DFT results

With PBEsol, we obtain for P1 Se5 Zr4 in C2/m an electronic density of states near the Fermi level (within about 0.2 eV) of 0.339 states/eV per atom, a G_VRH of 44.28 GPa, a VRH Young's modulus of 109.2 GPa, a Voigt-Reuss-Hill Poisson ratio ν_VRH of 0.233, a longitudinal wave speed c_L in a polycrystal of 4.635 km/s and an isotropic aggregate V_S of 2.736 km/s. With MS-PBEl, we obtain for Ag1 Cu3 In3 in I4mm an electronic density of states near the Fermi level (within about 0.2 eV) of 0.336 states/eV per atom. Calculations on Pd2 Sn3 in P-3m1 with r2SCAN yield an electronic density of states near the Fermi level (within about 0.2 eV) of 0.443 states/eV per atom. Calculations on Ir1 Sn2 in Fm-3m (+0.75% biaxial strain in the (110) plane) with MS1 yield an electronic density of states near the Fermi level (within about 0.2 eV) of 0.414 states/eV per atom, an average Fermi velocity of 7.775 10⁵ m/s, a strain energy of 1.021 meV atom⁻¹ and a mean biaxial stress (tension positive) of 1.303 GPa. Calculations on MnRu3Al2 in P4/mmm with N12 (remark: not the ground state) yield an electronic density of states near the Fermi level (within about 0.2 eV) of 0.656 states/eV per atom, a spin polarization near the Fermi level of 26.34 %, a max. atomic spin moment m_s of 2.331 μB and a M_orb for the most magnetic atomic species of 0.031 μB. With PBEsol, we obtain for Co4 Ir3 in R3m an electronic density of states near the Fermi level (within about 0.2 eV) of 1.181 states/eV per atom, a spin polarization near the Fermi level of -27.59 %, a G_VRH of 163.2 GPa, a VRH Young's modulus of 411.4 GPa, a c11 of 572.6 GPa and a c12 of 185.2 GPa. Calculations on Co2 Fe3 Mn2 in Cm (+3.6% shear strain between [010] and [001]) with HSE12 yield an electronic density of states near the Fermi level (within about 0.2 eV) of 0.219 states/eV per atom, a spin polarization near the Fermi level of -14.90 % and a max. atomic spin moment m_s of 3.663 μB. Calculations on Al1 Ru4 Ti5 in P4/mmm with r2SCAN yield an electronic density of states near the Fermi level (within about 0.2 eV) of 0.495 states/eV per atom, a G_VRH of 100.5 GPa, a VRH Young's modulus of 257.6 GPa, a c11 of 380.8 GPa, a c12 of 104.8 GPa and a c13 of 138.1 GPa. Calculations on Nb6NiPt in Pm-3 with MS-PBEl yield an electronic density of states near the Fermi level (within about 0.2 eV) of 1.117 states/eV per atom. With LDA, we obtain for Co3 Ni2 Pt1 W2 in Pmm2 an electronic density of states near the Fermi level (within about 0.2 eV) of 0.796 states/eV per atom. With r2SCAN, we obtain for Hf2S in P63/mmc (-2.4% uniaxial strain along [1-100], other dimensions held) (remark: doubtful) an electronic density of states near the Fermi level (within about 0.2 eV) of 0.439 states/eV per atom. With PBEsol, we obtain for Ga1 Pd2 Pt1 in P4/mmm an electronic density of states near the Fermi level (within about 0.2 eV) of 0.863 states/eV per atom, an average Fermi velocity of 3.349 10⁵ m/s, a G_VRH of 64.47 GPa, a VRH Young's modulus of 175.4 GPa, a c11 of 259.8 GPa and a c12 of 180.7 GPa. With TM, we obtain for Mo2 N3 Ta1 in R32 an electronic density of states near the Fermi level (within about 0.2 eV) of 0.522 states/eV per atom. Calculations on Ru1 V1 in Imma with r2SCAN yield an electronic density of states near the Fermi level (within about 0.2 eV) of 0.862 states/eV per atom, an average Fermi velocity of 3.779 10⁵ m/s, a G_VRH of 118.8 GPa, a VRH Young's modulus of 310.1 GPa, an energy relative to the CsCl-type phase of 7.24 meV atom⁻¹ and a Voigt-Reuss-Hill Poisson ratio ν_VRH of 0.305. Calculations on Nb5 W4 in P-3m1 with PBEsol yield an electronic density of states near the Fermi level (within about 0.2 eV) of 0.687 states/eV per atom. With r2SCAN, we obtain for Ni4 Pt1 Rh5 in P3m1 (-2.4% uniaxial strain along [0001]) an electronic density of states near the Fermi level (within about 0.2 eV) of 1.323 states/eV per atom, a spin polarization near the Fermi level of -14.64 % and a max. atomic spin moment m_s of 0.959 μB. Calculations on Co2 Ga2 La1 in P4/nmm with r2SCAN yield an electronic density of states near the Fermi level (within about 0.2 eV) of 0.619 states/eV per atom. With LDA, we obtain for Al2 Au2 Co1 Mn1 Ti2 in P-4m2 an electronic density of states near the Fermi level (within about 0.2 eV) of 0.625 states/eV per atom and a max. atomic spin moment m_s of 0.069 μB. With TM, we obtain for LaNbB4 in P6/mmm an electronic density of states near the Fermi level (within about 0.2 eV) of 0.158 states/eV per atom. Calculations on Mn1 Rh2 Y1 in P4/mmm with PBEsol yield an electronic density of states near the Fermi level (within about 0.2 eV) of 0.550 states/eV per atom, an average Fermi velocity of 3.887 10⁵ m/s, a spin polarization near the Fermi level of 33.89 %, a G_VRH of 54.82 GPa, a VRH Young's modulus of 146.1 GPa and a c11 of 215.8 GPa. Calculations on Co1 Ni1 Si2 in P21 (+2.4% biaxial strain in the (010) plane) with r2SCAN (remark: doubtful: the average over energy may be far from the value at the Fermi level itself, and can even change the other way) yield an electronic density of states near the Fermi level (within about 0.2 eV) of 0.389 states/eV per atom. With HISS+SOC, we obtain for C4 Ta1 Zr4 in I4/m an electronic density of states near the Fermi level (within about 0.2 eV) of 0.356 states/eV per atom. With HSE06, we obtain for Nb2Co4Al3 in P-3m1 an electronic density of states near the Fermi level (within about 0.2 eV) of 0.265 states/eV per atom, a spin polarization near the Fermi level of 43.91 % and a max. atomic spin moment m_s of 1.837 μB. With LDA, we obtain for Ag1 Cu1 Ga3 Ni3 in Pmm2 (at 12 GPa) an electronic density of states near the Fermi level (within about 0.2 eV) of 0.454 states/eV per atom.